DFT results

Task: estimate the LDA on rescaled PBEsol geometries result for the Ru solute atom at the (111) surface of Rh (space group Fm-3m) (unreconstructed, with the B step (close-packed, with a triangular microfacet), on the vicinal (332) surface with terraces 12.3 Å wide, one Ru per 8.0 Å of step) (remark: the same calculation in r2SCAN+rVV10 missed its lab check).
Answer: energetic preference for the best step site over the best terrace site (positive for accumulation at steps) 0.24 eV, change in step energy per unit length on moving Ru from the terrace to the step -30 meV/Å, dilute-limit Boltzmann estimate of log10(best step site occupancy/best terrace site occupancy) at 25 °C 4.0, dilute-limit Boltzmann estimate of log10(best step site occupancy/best terrace site occupancy) at 200 °C 2.5 and dilute-limit Boltzmann estimate of log10(best step site occupancy/best terrace site occupancy) at 400 °C 1.8

Task: estimate the r²SCAN+rVV10 on rescaled PBEsol geometries result for the Bi solute atom at the (100) surface of Cu (space group Fm-3m) (unreconstructed, with the step along [011], on the vicinal (9 -1 1) surface with terraces 11.4 Å wide, one Bi per 7.6 Å of step) (remark: this method missed its lab check).
Answer: energetic preference for the best step site over the best terrace site (positive for accumulation at steps) 0.19 eV, change in step energy per unit length on moving Bi from the terrace to the step -25 meV/Å, dilute-limit Boltzmann estimate of log10(best step site occupancy/best terrace site occupancy) at 25 °C 3.2, dilute-limit Boltzmann estimate of log10(best step site occupancy/best terrace site occupancy) at 200 °C 2.0 and dilute-limit Boltzmann estimate of log10(best step site occupancy/best terrace site occupancy) at 400 °C 1.4